Computed values

Within r2SCAN meta-GGA, a regular As-As bond near the Al2O3/As-terminated GaAs(001) interface (1.0 Å inside the GaAs from interface 1, where its top As-terminated (001) surface meets Al2O3) (remark: one site in one model; one charge is only metastable; the same calculation in HSE06 missed its lab check) is found to have an Et − Ev (0/-1), GaAs of 1.21 eV.